Computed values

* palladium monoselenide (#216): DFT (PBE) (remark: doubtful: it includes the strain energy of another functional's geometry) total energy with respect to the P42/m structure 202.3 meV/atom
* PtSe (#225): PET-MAD-S 1.6 (machine-learned potential) total energy with respect to the P42/m structure 295.5 meV/atom